According to PBEsol ΔSCF on r²SCAN+rVV10 geometries, a surface Zr atom (bonded to 6 O, and to Cl of the adsorbate; 1.2 Å below the adsorbate-free surface's top heavy atom) beside intact adsorbed TaCl5 on hydroxylated m-ZrO<sub>2</sub>(-111) slab with 4.5 bridge-bonded OH per nm² of surface (0.75 nm⁻² coverage) (remark: its lab check passed, but had no case like this; a bond of the surface opens; less sure for a transition metal in a compound) has a Zr 3d5/2 BE shift from the substrate signal of 0.43 eV.